| Crystal | System | Theory | Remark | Result |
|---|---|---|---|---|
| a-In-Zn-O (cation ratio In:Zn = 2:1) | O atom (bonded to 4 In; 2.77 Å from the defect) at an O vacancy holding one H (charge -1; as H on metal; the missing O was bonded to 3 In and 1 Zn; nearest metals In at 1.9 Å, In at 2.1 Å, In at 2.6 Å, Zn at 2.7 Å and In at 2.9 Å) | r²SCAN | such values missed their lab check; a learned potential made the glass; it may ionize in a larger cell; metals trap two of the electrons, and in HSE06 such forms are almost never as stable as charge +1 | ¹⁷O NMR quadrupolar coupling parameter C_Q -2.00 MHz; EFG tensor asymmetry 0.36 |
| am-In₂O₃ | O atom (bonded to 4 In at 2.09 to 2.37 Å), melt-quench model no. 7, without defects | LAK on r2SCAN geometries | such values missed their lab check; a learned potential made the glass | ¹⁷O NMR quadrupolar coupling parameter C_Q -1.15 MHz |